Q: What does PBEsol ΔSCF on r2SCAN+rVV10 geometries give for a C atom (in C4H10AlO3; bonded to 2 H, C and Al; one of 2 alike) of the adsorbed product of the step O-AlEt2* + O3 → O-AlEt(CH2CH2-OOOH)* (earlier: AlEt3 monomer binds at O-H and loses Et as C2H6) on SiO2(101) (α-cristobalite, single SiOH: 4.9 nm⁻²) (θ = 0.61 nm⁻²) (remark: not checked against measurements; the product may have lower forms)?
A: The ΔEB(C 1s) with C bonded to 2 H, C and Al in gas-phase AlEt3 as zero is -0.21 eV.